{"formula": "Sc5Ge2Te2", "sg": "Cmce, no. 64", "xc": "r²SCAN", "density [g/cm³]": 5.25, "energy above competing phases [meV/atom]": 30, "cohesive energy [eV/atom]": 4.70, "states at Fermi level [per eV per atom]": 0.68}
{"formula": "Ir3Al", "sg": "Imm2, no. 44", "xc": "r²SCAN", "shear modulus [GPa]": 145, "Young's modulus [GPa]": 377}
{"formula": "ThGeO4", "sg": "I41/a", "case": "(001) surface", "xc": "r²SCAN", "ionization energy [eV]": 7.02}
{"formula": "Ti6ON2(111)", "sg": "P42/mnm, no. 136", "xc": "r²SCAN", "surface energy [J/m2]": 2.48}